With r2SCAN with a full core hole, we obtain for an O atom (neighbours Zn at 1.86 Å (which has 4 O), Zn at 1.91 Å (4 O), In at 2.11 Å (5 O)) in low-density non-crystalline InGaZnO$_4$ (mass density 5.24 g/cm³) (defect-free, melt-quenched sample 3, broadened by 1 eV, energy scale aligned to the experimental peak of ZnO) (remark: such values missed their lab check; a learned potential made the glass) an O K-edge absorption threshold (taken at a cross-section of 0.25 Mb) of 531.61 eV, an O K-edge absorption centroid position in the 528–548 eV window of 538.51 eV, an energy of the 1st of 2 peaks in the oxygen K-edge X-ray absorption spectrum of 533.9 eV and an O K-edge XAS peak position (peak 2 of 2) of 536.5 eV.
With r2SCAN with half a core hole, we obtain for an O atom (neighbours Zn at 1.96 Å (which has 4 O), In at 2.17 Å (6 O), In at 2.26 Å (6 O), In at 2.28 Å (6 O)) in amorphous phase of In-Ga-Zn-O with 5:1:3 cation stoichiometry (defect-free, melt-quenched sample 1, broadened by 1 eV, energy scale aligned to the experimental peak of ZnO) (remark: such values missed their lab check; a learned potential made the glass) an O K-edge absorption threshold (taken at a cross-section of 0.25 Mb) of 531.66 eV, an O K-edge absorption centroid position in the 528–548 eV window of 538.28 eV, an energy of the 1st of 4 peaks in the oxygen K-edge X-ray absorption spectrum of 533.9 eV, an O K-edge XAS peak position (peak 2 of 4) of 536.3 eV, an O K-edge XAS peak energy E$_{peak}$ (3rd of 4) of 538.6 eV and an E$_{peak}$ (O K-edge XAS, peak 4 of 4) of 542.5 eV.
Calculations on an O atom (of a hydroxyl; neighbours Ga at 1.89 Å (which has 4 O), Ga at 1.99 Å (5 O); H at 0.985 Å; 0.98 Å from the defect) at interstitial H (charge +1; as a hydroxyl; nearest metals Ga at 2.4 Å, Ga at 2.5 Å, Ga at 2.8 Å, Ga at 3.3 Å and Ga at 3.3 Å) in amorphous Ga$_2$O$_3$ (a-Ga$_2$O$_3$) (1 eV broadening applied, energy calibrant: measured ZnO peak) with r2SCAN with a full core hole (remark: such values missed their lab check; a learned potential made the glass; includes a lasting rearrangement of the glass) yield an O K-edge absorption threshold (taken at a cross-section of 0.25 Mb) of 534.51 eV, an O K-edge absorption centroid position in the 528–548 eV window of 539.80 eV, an energy of the 1st of 3 peaks in the oxygen K-edge X-ray absorption spectrum of 536.8 eV, an O K-edge XAS peak position (peak 2 of 3) of 539.1 eV and an O K-edge XAS peak energy E$_{peak}$ (3rd of 3) of 546.8 eV.
With LAK with a full core hole on r2SCAN geometries, we obtain for an O atom (neighbours Zn at 1.92 Å (which has 4 O), In at 2.18 Å (6 O), In at 2.23 Å (5 O), In at 2.38 Å (3 O); 3.76 Å from the defect) at an O vacancy (charge 0; the missing O was bonded to 2 In and 1 Zn; nearest metals In at 1.7 Å, Zn at 2.0 Å, In at 2.2 Å, In at 3.1 Å and Zn at 3.8 Å) in non-crystalline In-Zn oxide of metal composition In:Zn = 1:1 (1 eV broadening applied, energy calibrant: measured ZnO peak) (remark: such values missed their lab check; a learned potential made the glass) an O K-edge absorption threshold (taken at a cross-section of 0.25 Mb) of 531.51 eV, an O K-edge absorption centroid position in the 528–548 eV window of 538.11 eV, an energy of the 1st of 4 peaks in the oxygen K-edge X-ray absorption spectrum of 532.9 eV, an O K-edge XAS peak position (peak 2 of 4) of 535.2 eV, an O K-edge XAS peak energy E$_{peak}$ (3rd of 4) of 537.6 eV and an E$_{peak}$ (O K-edge XAS, peak 4 of 4) of 541.1 eV.